Simulation summary

HSE06 (partly with r2SCAN force constants) + T-matrix and Boltzmann transport predicts that B incorporated on the C sublattice (BC) in 3C-silicon carbide in F-43m, cubic (-1 charge state, 1 × 10²⁰ defects per cm³, excluding phonon scattering by free carriers) (remark: the same calculation in r2SCAN missed its lab check on dopants that give free carriers; the defect's scattering is probably a little low; the change in the bonds probably reaches beyond the atoms calculated) has a phonon thermal conductivity at 300 K with defect-induced force-constant changes but no mass difference of 477 W/m·K.
PBEsol (partly with r2SCAN force constants) + T-matrix and Boltzmann transport gives As incorporated on the Al sublattice (AsAl) in α-aluminum oxide (direction-averaged, defect charge +2, carrier-phonon scattering not included) (remark: the same calculation in r2SCAN missed its lab check on dopants that give free carriers; the defect's scattering is probably a little low) a lattice thermal conductivity κL (300 K, 1e17 defects/cm³) of 36.5 W/m·K, a lattice thermal conductivity κL (300 K, 1e18 defects/cm³) of 36.4 W/m·K, a κ_lat(300 K) at a defect concentration of 1×10¹⁹ cm⁻³ of 35.6 W/m·K, a lattice heat conductivity for 1 × 10²⁰ defects per cubic centimetre at 300 K of 30.4 W/m·K and a lattice thermal conductivity κL (300 K, 1e21 defects/cm³) of 17.9 W/m·K.
r2SCAN + T-matrix and Boltzmann transport gives Sn incorporated on the Mg sublattice (SnMg) in MgO (magnesia) (+2 charge state, 1 × 10²⁰ defects per cm³, excluding phonon scattering by free carriers) (remark: this method missed its lab check on dopants that give free carriers; the defect's scattering is probably a little low) a phonon thermal conductivity kph at 300 K for a Casimir length of 20 nm of 16.0 W/m·K, a phonon thermal conductivity kph at 300 K for a Casimir length of 100 nm of 24.0 W/m·K and a phonon thermal conductivity kph at 300 K for a Casimir length of 1000 nm of 31.2 W/m·K.
PBEsol (partly with r2SCAN force constants) + T-matrix and Boltzmann transport gives B incorporated on the N sublattice (BN) in AlN (aluminum nitride) (charge state -2, free-carrier scattering neglected, defect concentration 1 × 10²⁰ cm⁻³, directionally averaged) (remark: the same calculation in r2SCAN missed its lab check on dopants that give free carriers; the defect's scattering is probably a little low; the change in the bonds probably reaches beyond the atoms calculated) a phonon thermal conductivity kph at 300 K for a Casimir length of 20 nm of 28.8 W/m·K, a phonon thermal conductivity kph at 300 K for a Casimir length of 100 nm of 62.3 W/m·K and a phonon thermal conductivity kph at 300 K for a Casimir length of 1000 nm of 107 W/m·K.
HSE06 (partly with r2SCAN force constants) + T-matrix and Boltzmann transport predicts that Pt incorporated on the Ga sublattice (PtGa) in monoclinic gallium(III) oxide (octahedral Ga site, +1 charge state, phonon-carrier scattering neglected, defect concentration 1×10²⁰ cm⁻³, lattice parameters b < c < a) (remark: the same calculation in r2SCAN missed its lab check on dopants that give free carriers; the defect's scattering is probably a little low) has a lattice contribution to the thermal conductivity parallel to a at 300 K of 11.2 W/m·K, a b-axis lattice thermal conductivity κ_lat at 300 K of 17.9 W/m·K and a κ_lat normal to the ab plane at 300 K of 15.0 W/m·K.
PBEsol (partly with r2SCAN force constants) + T-matrix and Boltzmann transport predicts that P incorporated on the Zn sublattice (PZn) in ZnInGaO4 (indium gallium zinc oxide) in R3m, rhombohedral (ordered cell, q = +3, no phonon-electron scattering, isotropic average) (remark: the same calculation in r2SCAN missed its lab check on dopants that give free carriers; the defect's scattering is probably a little low; the real, disordered material conducts heat much less well) has a lattice thermal conductivity κL (300 K, 1e17 defects/cm³) of 23.2 W/m·K, a lattice thermal conductivity κL (300 K, 1e18 defects/cm³) of 23.1 W/m·K, a κ_lat(300 K) at a defect concentration of 1×10¹⁹ cm⁻³ of 21.8 W/m·K, a lattice heat conductivity for 1 × 10²⁰ defects per cubic centimetre at 300 K of 16.2 W/m·K and a lattice thermal conductivity κL (300 K, 1e21 defects/cm³) of 8.31 W/m·K.